First-principles data

* Mo$_6$Ta(0001) surface (R$\bar{3}$m), 12.7 Å slab: PBEsol E$_{vac}$ − E$_F$ 4.10 eV
* Y$_3$Te$_2$Se(001) surface (I4/mmm), 9.1 Å slab: GAM (remark: doubtful: it includes the strain energy of another functional's geometry) E$_{surf}$ 0.00 J/m^2
* Cr$_3$Hf$_2$Si (P6$_3$/mmc), lanthanum replacing hafnium (La$_{\mathrm{Hf}}$), 1/12 substitution: r2SCAN+SOC D(E) averaged from about 0.4 eV below to about 0.4 eV above E$_F$ 0.848 states/eV per atom
* Zn$_2$AuY$_4$Mg (R$\bar{3}$m), neutral magnesium vacancy (V$_{\mathrm{Mg}}$), vs. pure elements, 32 atoms/cell: r2SCAN defect formation enthalpy ΔH$_f$ 1.17 eV
* AlCu$_2$Ni$_3$ (P$\bar{3}$m1): r2SCAN calculated band gap 0.00 eV
* Ba$_2$ThAg$_2$Se$_5$ (C2/m), Ba-site Sr, substituted fraction x = 1/6: r2SCAN+D3(BJ) calculated maximum gap around the Fermi energy 1.327 eV, calculated energy of the lowest unoccupied state relative to the highest occupied state 1.327 eV
* LaSe$_2$ (P2$_1$/c), bismuth replacing selenium (Bi$_{\mathrm{Se}}$) (next to 1 Se), 1/16 substitution: r2SCANh (remark: doubtful) net spin magnetization integrated over the cell 0.500 μB, maximum local spin moment 0.153 μB
* GaCuAuSc(110) surface (F$\bar{4}$3m), 8.9 Å slab: r2SCAN+SOC D(E) averaged from about 0.2 eV below to about 0.2 eV above E$_F$ 0.417 states/eV per atom
* SnGeSi$_2$O$_8$ (P$\bar{4}$), neutral silicon vacancy (V$_{\mathrm{Si}}$), vs. pure elements, 48 atoms/cell: r2SCAN defect formation enthalpy ΔH$_f$ 15.44 eV
* Zn$_3$Ni$_2$PtZr$_3$(10$\bar{1}$0) surface (P$\bar{6}$2m), 18.0 Å slab: HISS D(E) averaged from about 0.2 eV below to about 0.2 eV above E$_F$ 0.542 states/eV per atom
* CaSb2O4 (C2/m), sheet, 2 layers: r2SCAN+D3(BJ) direction-averaged hole mass m$_h$ (harmonic mean) 1.370 mₑ
* BiGa$_4$In (P6/mmm): PET-OMat-S (machine-learned potential) (remark: doubtful: it relaxed to a cell whose proportions differ from the given one's by over 8%) elastic stiffness coefficient c$_{44}$ 7.14 GPa, Poisson's ratio (Hill) 0.399, polycrystalline P-wave velocity 2.936 km/s, S-wave velocity of the polycrystalline material 1.204 km/s, Θ$_D$ (elastic) 141.9 K
* Zn$_5$Zr$_4$Sc (P4/mmm), neutral zirconium-on-scandium antisite defect (Zr$_{\mathrm{Sc}}$), vs. pure elements, 40 atoms/cell: r2SCAN defect formation enthalpy ΔH$_f$ 0.19 eV
* Ru$_3$FeY$_2$As$_2$P$_2$ (C2): MACE-MPA-0 (machine-learned potential) S-wave velocity of the polycrystalline material 2.800 km/s, Θ$_D$ (elastic) 367.6 K
* Cu3Au-type Ir$_3$Nb, molybdenum replacing iridium (Mo$_{\mathrm{Ir}}$), 1/24 substitution: PBEsol substitutional energy 0.95 eV
* Cu3TeS3F (R3m): r2SCAN unit-cell edge length a 7.176 Å, c-axis length 9.947 Å
* NaICl$_2$ (R$\bar{3}$m), tellurium replacing iodine (Te$_{\mathrm{I}}$), 1/7 substitution: r2SCAN net spin magnetization integrated over the cell 0.998 μB, maximum local spin moment 0.452 μB
* IrAsTe(001) surface (P2$_1$/c), 12.4 Å slab: SCAN+rVV10 (remark: doubtful: it includes the strain energy of another functional's geometry) E$_{surf}$ 1.19 J/m^2
* BiCa(110) surface (P4/mmm), 13.1 Å slab: r2SCAN mean nearest-neighbor separation 3.387 Å, height difference between the highest and lowest nuclei in the film 10.72 Å, shortest interatomic distance 3.329 Å
* Co$_2$Nb (Fd$\bar{3}$m), manganese replacing niobium (Mn$_{\mathrm{Nb}}$), 1/8 substitution: HSEsol D(E) averaged from about 0.4 eV below to about 0.4 eV above E$_F$ 0.522 states/eV per atom, spin polarization near the Fermi level 1.69 %, net spin magnetization integrated over the cell 38.06 μB, maximum local spin moment 4.057 μB
* Nb3Al2 (P4/mbm), (100) surface, 7.0 Å film: PBEsol E$_{surf}$ 2.61 J/m^2
* CrAlF6 (R-3): r2SCAN+rVV10 magnetization M 0.38 μB/atom
* MoTa$_4$(001) surface (I4/mmm), 8.2 Å slab: HSEsol E$_{vac}$ − E$_F$ 4.00 eV
* Mg5Sb (Cmmm): MACE-MPA-0 (machine-learned potential) incompressibility 46 GPa
* RuPd3Si4 (Pm): LDA D(E) averaged from about 0.4 eV below to about 0.4 eV above E$_F$ 0.289 states/eV per atom
* Al$_3$RhIr$_2$Zr$_3$(10$\bar{1}$0) surface (P$\bar{6}$2m), 18.3 Å slab: PBEsol D(E) averaged from about 0.2 eV below to about 0.2 eV above E$_F$ 0.662 states/eV per atom
* Ag2NiGaF8 (Cmmm): SevenNet-0 (machine-learned potential) atomic volume 14.1 Å3/atom
* ZrS, (100) slab, ~9 Å thick, outermost S replaced by Se: HSE06 calculated band gap 0.00 eV
* Fe4Co3 (I4/mmm): HSE06 D(E) averaged from about 0.2 eV below to about 0.2 eV above E$_F$ 0.168 states/eV per atom, spin polarization near the Fermi level 31.94 %, maximum local spin moment 3.293 μB
* Al$_2$Ga$_2$NP$_3$(11$\bar{2}$0) surface (R3m), 5.5 Å slab: HISS CBM depth below vacuum 4.42 eV
* Zr3Al2O (P4132), (001) surface, 3.7 Å film: optPBE-vdW D(E) averaged from about 0.2 eV below to about 0.2 eV above E$_F$ 1.030 states/eV per atom
* In$_2$CuNiPd (P3m1), neutral copper-on-palladium antisite defect (Cu$_{\mathrm{Pd}}$) (next to 3 Cu, 5 In and 3 Ni), supercell size: 30 atoms: r2SCAN average displacement of first-nearest-neighbor atoms away from the defect site -0.044 Å, largest displacement of a host atom 0.079 Å